Simulation summary

cubic perovskite LAO, ε = +3% along [111], all other strain components zero by GW (G0W0@PBE) -> calculated minimum direct energy gap 4.827 eV; vs experiment: unstrained LaAlO3 (perovskite, R-3c): band gap = 5.6 eV
rhombohedral ordered PbS0.5Se0.5 (R-3m) by DFT (PBEsol) (remark: without LO-TO splitting) -> highest optical phonon frequency at Γ 189 cm-1
orthorhombic TiWO5 (Pmn21), ε_biax = +1.5% in the (100) plane by DFT (PBE) -> cell volume per atom 13.8 Å^3/atom
orthorhombic ordered Si0.25Ge0.75O2 (Immm), -3% (001) biaxial strain, out-of-plane dimension fixed by rigid-ion Morse (force field) -> energy relative to the unstrained structure 42.14 meV atom⁻¹, average of the two in-plane principal stresses (tension taken as positive) -26.54 GPa
rhombohedral Ga4AlP2Sb3 (R3m) by PET-OMat-S (machine-learned potential) -> cell volume per atom 26.4 Å^3/atom
trigonal BaMg2Bi2 (P-3m1), [0001] axis strained uniaxially by -1.2% by DFT-LDA -> energy relative to the unstrained structure 0.818 meV atom⁻¹, axial stress under uniaxial loading (tensile positive) -0.646 GPa
triclinic chromium dibromide (P-1) by rev-vdW-DF2 -> cell volume per atom 26.1 Å^3/atom
TiCo (P4/nmm) by vdW-DF2 -> Fermi-level density of states 1.061 states/eV per atom, average Fermi velocity 2.131 10⁵ m/s, spin polarization near the Fermi level -18.71 %, max. atomic spin moment ms 1.007 Bohr magnetons